Calculated properties

BrCl₂ILi₄ (Pmn2₁, no. 31) by r2SCAN+rVV10 => nearest neighbours (Li–Cl) 2.35 Å, nearest neighbours (Li–Br) 2.49 Å, nearest neighbours (Li–I) 2.72 Å
Br₁₂Mg₃Tl₅ (P6̄2m, no. 189) by r2SCAN+rVV10 => states at Fermi level with spin-orbit coupling 0.33 per eV per atom
Cs₂F₅HfORb (I4mm, no. 107) by r2SCAN shifted to the HSE06 gap => refractive index at long wavelengths 1.55, electronic permittivity 2.39, refractive index at 589 nm 1.56, birefringence at long wavelengths 0.054, birefringence at 589 nm 0.058, Abbe number 67
GaIn₃Rh₄ (P4/mmm, no. 123) by DFT-r2SCAN => colour CIELAB (L*) 75, colour CIELAB (a*) 0.00, colour CIELAB (b*) 2, colour CIELAB (C*) 2
Sr2Pt3Ga4Sn (P-4m2) by DFT-r2SCAN => permittivity at 633 nm (ε1) -7.9, permittivity at 633 nm (ε2) 21
S₄SrTaTl (P2₁/m, no. 11) by r2SCAN+rVV10 (remark: elastically unstable) => density 5.08 g/cm³
Pd7InBi2Sb2 (C2/m) by DFT-r2SCAN => permittivity at 633 nm (ε1) -14, permittivity at 633 nm (ε2) 21
Y3Ru2Zn3 (Cmcm), 99Ru Mössbauer spectrum by DFT-r2SCAN => isomer shift against Ru metal (Ru) -0.16 mm/s, quadrupole coupling (Ru) 0.39 mm/s, field gradient Vzz (Ru) 5.01 ×10²¹ V/m², field gradient's asymmetry (Ru) 0.65